PBEsol run on orthorhombic iron ruthenium silicide (Fe4RuSi5) (space group Pmma, no. 51) finished: crystallographic density Dx = 7.23 g cm⁻³, E_compound − E_competing phases = 34 meV/atom, N(EF) = 0.21 per eV per atom
r2SCAN+rVV10 run on trigonal potassium bismuth indium sulfide (K3Bi2InS6) (space group P-3m1, no. 164) finished: crystallographic density Dx = 4.54 g cm⁻³, E_compound − E_competing phases = 14 meV/atom, cohesive energy = 3.42 eV atom⁻¹